We ran r2SCAN+U on samarium nickel manganese oxide (Sm2NiMnO6) in P2_1/c and found that its Sm RMS displacement per axis at 298 K is 0.066 Å, its Ni RMS displacement per axis at 298 K is 0.060 Å, its Mn RMS displacement per axis at 298 K is 0.054 Å and its O RMS displacement per axis at 298 K is 0.074 Å.
We ran r2SCAN+U+rVV10 on Rb3Mn2Cl7 in I4/mmm and found that its Rb RMS displacement per axis at 298 K is 0.162 Å, its Mn RMS displacement per axis at 298 K is 0.112 Å and its Cl RMS displacement per axis at 298 K is 0.157 Å.
When barium magnesium copper phosphide (Ba3Mg2Cu2P4) in P-3m1 is calculated with r²SCAN, the Ba RMS displacement per axis at 298 K is 0.095 Å, the Mg RMS displacement per axis at 298 K is 0.093 Å, the Cu RMS displacement per axis at 298 K is 0.106 Å and the P RMS displacement per axis at 298 K is 0.088 Å.
We ran r²SCAN on ILi6PS5 in Cc and found that its Li RMS displacement per axis at 298 K is 0.175 Å, its P RMS displacement per axis at 298 K is 0.106 Å, its S RMS displacement per axis at 298 K is 0.123 Å and its I RMS displacement per axis at 298 K is 0.139 Å.
When As4GeSnZn2 in I-4 is calculated with r²SCAN, the Zn RMS displacement per axis at 298 K is 0.109 Å, the Sn RMS displacement per axis at 298 K is 0.094 Å, the Ge RMS displacement per axis at 298 K is 0.090 Å and the As RMS displacement per axis at 298 K is 0.092 Å.
When HfAu2 intermetallic in I4/mmm is calculated with r²SCAN, the Hf RMS displacement per axis at 298 K is 0.085 Å and the Au RMS displacement per axis at 298 K is 0.093 Å.
When GeMg2S4 in I-42m is calculated with r²SCAN, the Mg RMS displacement per axis at 298 K is 0.124 Å, the Ge RMS displacement per axis at 298 K is 0.106 Å and the S RMS displacement per axis at 298 K is 0.120 Å.
When barium palladium aluminum oxide (Ba3PdAl10O20) in C2/m is calculated with r²SCAN, the Ba RMS displacement per axis at 298 K is 0.090 Å, the Pd RMS displacement per axis at 298 K is 0.052 Å, the Al RMS displacement per axis at 298 K is 0.064 Å and the O RMS displacement per axis at 298 K is 0.082 Å.
When rhodium uranium oxide (Rh2UO6) in P4_2/mnm is calculated with r²SCAN, the Rh RMS displacement per axis at 298 K is 0.054 Å, the U RMS displacement per axis at 298 K is 0.055 Å and the O RMS displacement per axis at 298 K is 0.080 Å.
When cobalt aluminum silicide (Co5Al4Si) in P4/mmm is calculated with r²SCAN, the Co RMS displacement per axis at 298 K is 0.060 Å, the Al RMS displacement per axis at 298 K is 0.061 Å and the Si RMS displacement per axis at 298 K is 0.064 Å.
We ran r²SCAN on Ba6Re2ON6 in R-3 and found that its Ba RMS displacement per axis at 298 K is 0.104 Å, its Re RMS displacement per axis at 298 K is 0.081 Å, its O RMS displacement per axis at 298 K is 0.113 Å and its N RMS displacement per axis at 298 K is 0.121 Å.
When lanthanum molybdenum oxide (La6MoO12) in R-3 is calculated with r²SCAN, the La RMS displacement per axis at 298 K is 0.073 Å, the Mo RMS displacement per axis at 298 K is 0.064 Å and the O RMS displacement per axis at 298 K is 0.090 Å.
When RbSmTe2 in R-3m is calculated with r2SCAN+rVV10, the Rb RMS displacement per axis at 298 K is 0.140 Å, the Sm RMS displacement per axis at 298 K is 0.108 Å and the Te RMS displacement per axis at 298 K is 0.109 Å.
When YCoGe in Pnma is calculated with r²SCAN, the Y RMS displacement per axis at 298 K is 0.073 Å, the Co RMS displacement per axis at 298 K is 0.080 Å and the Ge RMS displacement per axis at 298 K is 0.073 Å.
We ran r2SCAN+rVV10 on Cs2Cu2TiSe4 in P42/mcm and found that its Cs RMS displacement per axis at 298 K is 0.130 Å, its Cu RMS displacement per axis at 298 K is 0.123 Å, its Ti RMS displacement per axis at 298 K is 0.090 Å and its Se RMS displacement per axis at 298 K is 0.107 Å.
When Zr5Te4 in I4/m is calculated with r²SCAN, the Zr RMS displacement per axis at 298 K is 0.079 Å and the Te RMS displacement per axis at 298 K is 0.081 Å.
When Bi2ClErO4 in P4/mmm is calculated with r²SCAN, the Er RMS displacement per axis at 298 K is 0.075 Å, the Bi RMS displacement per axis at 298 K is 0.074 Å, the O RMS displacement per axis at 298 K is 0.083 Å and the Cl RMS displacement per axis at 298 K is 0.129 Å.
When pyrite-type ruthenium disulphide in Pa-3 is calculated with r²SCAN, the Ru RMS displacement per axis at 298 K is 0.048 Å and the S RMS displacement per axis at 298 K is 0.055 Å.
When calcium aluminum antimonide (Ca3AlSb3) in Pnma is calculated with r2SCAN+rVV10, the Ca RMS displacement per axis at 298 K is 0.111 Å, the Al RMS displacement per axis at 298 K is 0.103 Å and the Sb RMS displacement per axis at 298 K is 0.099 Å.
We ran r2SCAN+U on cobalt platinum fluoride (CoPtF6) in P-31c and found that its Co RMS displacement per axis at 298 K is 0.085 Å, its Pt RMS displacement per axis at 298 K is 0.073 Å and its F RMS displacement per axis at 298 K is 0.107 Å.
We ran r2SCAN+rVV10 on CCPS (CuCrP2S6) in P2_1/c and found that its Cu RMS displacement per axis at 298 K is 0.153 Å, its Cr RMS displacement per axis at 298 K is 0.088 Å, its P RMS displacement per axis at 298 K is 0.088 Å and its S RMS displacement per axis at 298 K is 0.101 Å.
We ran r²SCAN on magnesium manganese nitride (MgMnN2) in R-3m and found that its Mg RMS displacement per axis at 298 K is 0.062 Å, its Mn RMS displacement per axis at 298 K is 0.051 Å and its N RMS displacement per axis at 298 K is 0.058 Å.
We ran r²SCAN on europium aluminum borate (EuAl3(BO3)4) in C2 and found that its Eu RMS displacement per axis at 298 K is 0.075 Å, its Al RMS displacement per axis at 298 K is 0.061 Å, its B RMS displacement per axis at 298 K is 0.064 Å and its O RMS displacement per axis at 298 K is 0.073 Å.
When MnAl2O4 in Imma is calculated with r2SCAN+U, the Mn RMS displacement per axis at 298 K is 0.068 Å, the Al RMS displacement per axis at 298 K is 0.060 Å and the O RMS displacement per axis at 298 K is 0.065 Å.
We ran r²SCAN on lithium hexafluoroaurate (LiAuF6) in R-3 and found that its Li RMS displacement per axis at 298 K is 0.144 Å, its Au RMS displacement per axis at 298 K is 0.101 Å and its F RMS displacement per axis at 298 K is 0.135 Å.
When delafossite CeKS2 is calculated with r2SCAN+rVV10, the K RMS displacement per axis at 298 K is 0.122 Å, the Ce RMS displacement per axis at 298 K is 0.086 Å and the S RMS displacement per axis at 298 K is 0.096 Å.
When lithia (Li2O) in Pnma is calculated with r²SCAN, the Li RMS displacement per axis at 298 K is 0.112 Å and the O RMS displacement per axis at 298 K is 0.083 Å.
We ran r2SCAN+U on BaF2MnO4P in P2_1/c and found that its Ba RMS displacement per axis at 298 K is 0.099 Å, its Mn RMS displacement per axis at 298 K is 0.078 Å, its P RMS displacement per axis at 298 K is 0.081 Å, its O RMS displacement per axis at 298 K is 0.108 Å and its F RMS displacement per axis at 298 K is 0.114 Å.
We ran r²SCAN on Na6CdO4 in P42/nmc and found that its Na RMS displacement per axis at 298 K is 0.109 Å, its Cd RMS displacement per axis at 298 K is 0.091 Å and its O RMS displacement per axis at 298 K is 0.095 Å.
When defect chalcopyrite manganese thiogallate is calculated with r²SCAN, the Mn RMS displacement per axis at 298 K is 0.112 Å, the Ga RMS displacement per axis at 298 K is 0.101 Å and the S RMS displacement per axis at 298 K is 0.104 Å.
We ran r2SCAN+rVV10 on Ba2MgS3 in Pnma and found that its Ba RMS displacement per axis at 298 K is 0.098 Å, its Mg RMS displacement per axis at 298 K is 0.099 Å and its S RMS displacement per axis at 298 K is 0.100 Å.
We ran r2SCAN+rVV10 on Ge8SSe7 in P-1 and found that its Ge RMS displacement per axis at 298 K is 0.123 Å, its Se RMS displacement per axis at 298 K is 0.115 Å and its S RMS displacement per axis at 298 K is 0.118 Å.